First-principles data

| Crystal | System | Method | Internuclear distance of the scissile W–N bond to the leaving group [Å] | Imaginary frequency (absolute value) [cm-1] |
|---|---|---|---|---|
| second transition state in the aqueous cleavage of the W-N bond of WO2(OH)-NHWO2OH (a cluster model of the oxidised surface of a nitride of W) by H2O2 (keeping its O-O bond) | 3 further explicit waters, etchant at 1 mol/L, a path on which the metal first binds the new group; at this point: W-N breaks | B3LYP-D4/C-PCM | 3.210 | 70 |